Computed values

We ran PBEsol on Cu diffusion along the coincidence interface of Ru(0001) with Ta-terminated WC-type TaN(0001) (matched at 16:13 surface cells, rotated by 13.9°, TaN strained by 2.2% and 2.2%) (remark: the same calculation in r2SCAN missed its lab check; an idealized interface; metastable, as the host can rebuild around the defect) and found that its migration barrier of the pair of substitutional Cu and a vacancy on Ru sites (along [2-1-10]) is 2.50 eV and its migration barrier of the pair of substitutional Cu and a vacancy on Ru sites (along [01-10]) is 2.50 eV.